Formula	Symmetry	Case	Method	Remark	Result
H-terminated Si0.5Ge0.5(100)-(2×1) (one H per dimer atom)	-	Zr atom (bonded to 4 Cl and H) of intact adsorbed ZrCl4, at a coverage of 0.82/nm²	r²SCAN on r²SCAN+rVV10 geometries	one random arrangement of the alloy	Bader charge of Zr (ground state) 2.31 e
HfZrO4	Pc	Al on Hf's site, polar orthorhombic phase, Hf and Zr in alternate (001) planes, charge -1	DFT-r2SCAN	-	Bader charge of Zr (mean over 2 atoms 3.4 Å from the defect's centre) 2.67 e; Bader charge of Hf (one atom 3.5 Å from the defect's centre) 2.65 e; Bader charge of Zr (one atom 3.5 Å from the defect's centre) 2.66 e; Bader charge of Hf (one atom 3.6 Å from the defect's centre) 2.65 e; Bader charge of O (one atom 3.6 Å from the defect's centre) -1.32 e; Bader charge of Hf (one atom 3.7 Å from the defect's centre) 2.65 e
clean monoclinic ZrO2(-111) slab	-	surface Zr atom (bonded to H and 6 O; 0.8 Å below the adsorbate-free surface's top heavy atom) beside reacted SiH4 (split into SiH3 (on O) and H (on Zr)), at a coverage of 0.75/nm²	r²SCAN on r²SCAN+rVV10 geometries	other products may be lower	Bader charge of Zr (ground state) 2.55 e; Bader charge of Zr (with the core hole, counting its charge) 2.55 e
β-Si3N4(0001) with 6.0 NH2 and 6.0 NH per nm²	-	Zr atom (in C6H18N3Zr; bonded to 3 N, and to 2 N of the surface) of the adsorbed product of the step N-H* + Zr(NMe2)4 → N-Zr(NMe2)3* + HNMe2, coverage 0.67 per nm²	r²SCAN on r²SCAN+rVV10 geometries	the product may have lower forms	Bader charge of Zr (ground state) 2.40 e; Bader charge of Zr (with the core hole, counting its charge) 2.31 e; adsorbate's gain of Bader electrons with the core hole (which overstates the charge transfer) 0.36
SiO2(101) (α-cristobalite, single SiOH: 4.9 nm⁻²)	-	Zr atom (in C9H17N2Zr; bonded to 2 N and 5 C, and to O of the surface) of the adsorbed product of the step O-H* + ZrCp(NMe2)3 → O-Zr(C5H5)(NMe2)2* + HNMe2, at a coverage of 0.61/nm²	r²SCAN on r²SCAN+rVV10 geometries	the product may have lower forms	Bader charge of Zr (ground state) 2.34 e; Bader charge of Zr (with the core hole, counting its charge) 2.24 e; adsorbate's gain of Bader electrons with the core hole (which overstates the charge transfer) 0.20
amorphous ZrO2 between TiN(001) electrodes with 5.2 more O per nm²	-	Zr atom (bonded to 5 O at 1.94 to 2.32 Å; 3.4 Å into the amorphous ZrO2 from the electrode's outer plane) in a stack	DFT-r2SCAN	one small model of the interface	Bader charge of Zr (ground state) 2.64 e; gain of electrons on the atom with a core hole (in the bands within about 1 eV of the Fermi level) 0.44
bare amorphous InGaZnO4 substrate	-	Zr atom (in C9H17N2Zr; bonded to 2 N and 5 C, and to O of the surface) of reacted ZrCp(NMe2)3 (split into C9H17N2Zr (on O and Zn) and C2H6N (on Ga)), at a coverage of 0.86/nm²	r²SCAN on r²SCAN+rVV10 geometries	one small patch, and a learned potential made the glass; other products may be lower	Bader charge of Zr (ground state) 2.35 e
pristine Rh(111)	-	Zr atom (bonded to 3 N and 5 C) of intact adsorbed ZrCp(NMe2)3, at a coverage of 1.01/nm²	r²SCAN on r²SCAN+rVV10 geometries	-	Bader charge of Zr (ground state) 2.15 e; Bader charge of Zr (with the core hole, counting its charge) 1.85 e; adsorbate's gain of Bader electrons with the core hole (which overstates the charge transfer) 1.00
H-terminated Si(100)-(2×1) (one H per dimer atom)	-	Zr atom (in C6H18N3Zr; bonded to 3 N, and to Si of the surface) of the adsorbed product of the step Si-H* + Zr(NMe2)4 → Si-Zr(NMe2)3* + HNMe2, at a coverage of 0.85/nm²	r²SCAN on r²SCAN+rVV10 geometries	the product may have lower forms	Bader charge of Zr (ground state) 2.17 e; Bader charge of Zr (with the core hole, counting its charge) 1.95 e; adsorbate's gain of Bader electrons with the core hole (which overstates the charge transfer) 0.45
amorphous ZrO2 between Pt(111) electrodes	-	Zr atom (bonded to 5 O at 2.04 to 2.15 Å and 2 Pt at 2.83 to 3.41 Å; 2.5 Å into the amorphous ZrO2 from the electrode's outer plane) in a stack	DFT-r2SCAN	one small model of the interface	Bader charge of Zr (ground state) 2.57 e; gain of electrons on the atom with a core hole (in the bands within about 1 eV of the Fermi level) 0.18
orthorhombic Hf0.5Zr0.5O2 thin film between (111)-oriented TiN electrodes, with 5.6 additional oxygen atoms per square nanometer	-	Zr atom (bonded to 6 O at 1.99 to 2.35 Å; 2.9 Å into the orthorhombic Hf0.5Zr0.5O2 from the electrode's outer plane that the polarization points away from) in a stack	DFT-r2SCAN	one small model of the interface; the oxide has a head-to-head domain wall	Bader charge of Zr (ground state) 2.63 e
one Zr adatom on free-standing monolayer 1H-MoS2 with a 21.8° pentagon/heptagon tilt grain boundary (S-S bonded)	-	as adsorbed	r²SCAN+rVV10	-	Bader charge of Zr 1.80 e; Hirshfeld moment of Zr 0.06 μB; net spin moment 2 μB; shortest Zr-S distance 2.37 Å; shortest Zr-Mo distance 3.03 Å
Al	Fm-3m	Zr replacing Al at the coherent twin interface with (111) twin plane	r²SCAN (VASP)	-	Bader charge of Zr (on the site nearest the fault plane) 0.8 e; shortest Zr-Al distance (on the site nearest the fault plane) 2.865 Å; displacement of Zr off its site (on the site nearest the fault plane) 0.00 Å; Bader charge of Zr (far from the fault) 0.8 e; shortest Zr-Al distance (far from the fault) 2.863 Å; displacement of Zr off its site (far from the fault) 0.00 Å
Ru	P63/mmc	Zr on Ru's site at the coherent twin boundary on (10-12)	DFT-r2SCAN	-	Bader charge of Zr (on the tighter site in the fault plane) 1.49 e; distance from Zr to its nearest atom (on the tighter site in the fault plane) 2.587 Å; Bader charge of Zr (far from the fault) 1.58 e; distance from Zr to its nearest atom (far from the fault) 2.706 Å; relaxation volume (far from the fault) 6.7 Å³
ZrSiO4	I41/amd	P on Si's site, charge +1, atom: Zr with 8 O at 2.12 to 2.36 Å, 3.0 Å from the defect	DFT-r2SCAN	-	Bader charge of Zr (ground state) 2.75 e; change in the Bader charge of Zr (from the perfect crystal) 0.00 e
InP	F-43m	Zr substituting for In at an intrinsic stacking fault (ISF) on (111), in the q = +1 charge state	r²SCAN (VASP)	-	Bader charge of Zr (on the site nearest the fault plane) 1.9 e; shortest Zr-P distance (on the site nearest the fault plane) 2.536 Å; displacement of Zr off its site (on the site nearest the fault plane) 0.03 Å; Bader charge of Zr (far from the fault) 1.9 e; shortest Zr-P distance (far from the fault) 2.539 Å; displacement of Zr off its site (far from the fault) 0.00 Å
(111)-oriented CoSi2 with a bare surface ending in the atomic planes Si, Co, Si	-	Zr atom (bonded to 4 Cl, and to Co and 2 Si of the surface) of intact adsorbed ZrCl4, at a coverage of 0.91/nm²	r²SCAN on r²SCAN+rVV10 geometries	at best metastable, as a reacted form is lower	Bader charge of Zr (ground state) 2.13 e; Bader charge of Zr (with the core hole, counting its charge) 1.79 e; adsorbate's gain of Bader electrons with the core hole (which overstates the charge transfer) 1.12
single Zr atom on free-standing graphene with a V4 pore formed by removing a C atom together with its three nearest neighbours, 6 rim atoms each capped by one H	-	as adsorbed	r²SCAN+rVV10	-	Bader charge of Zr 1.36 e; Hirshfeld moment of Zr 1.50 μB; net spin moment 2 μB; shortest Zr-H distance 2.23 Å; shortest Zr-C distance 2.32 Å
InSb	F-43m	Zr on In's site at the intrinsic stacking fault on (111), charge +1	r²SCAN (VASP)	-	Bader charge of Zr (on the site nearest the fault plane) 1.5 e; shortest Zr-Sb distance (on the site nearest the fault plane) 2.833 Å; displacement of Zr off its site (on the site nearest the fault plane) 0.03 Å; Bader charge of Zr (far from the fault) 1.5 e; shortest Zr-Sb distance (far from the fault) 2.833 Å; displacement of Zr off its site (far from the fault) 0.02 Å
NiAl	Pm-3m	vacancy-mediated zirconium diffusion, substituting for Al, as a complex with a vacant Al site	DFT-r2SCAN	-	Bader charge of Zr (at the transition state) 1.50 e; magnetic moment of Zr (at the transition state) 0.0 μB; relaxation volume (at the transition state) 10.0 Å³; shortest Zr-Ni distance (at the transition state) 2.52 Å; shortest Zr-Al distance (at the transition state) 2.88 Å
gaseous zirconium tetrabromide (ZrBr4)	-	Zr atom (bonded to 4 Br), isolated gas-phase molecule	r²SCAN on r²SCAN+rVV10 geometries	-	Bader charge of Zr (ground state) 2.15 e; Bader charge of Zr (with the core hole, counting its charge) 1.98 e